Simulation summary

Compound; System; Theory; Remark; min. E_f over sites (charge state +2) [eV]; min. E_f over sites (charge state 0) [eV]
V_O in low-density a-InGaZnO4 (4.75 g/cm³); 168-atom supercell, sample 6, EF at the CBM, referenced to ½O2; HSE06; "a learned potential made the glass; not checked against measurements"; 2.87; 2.45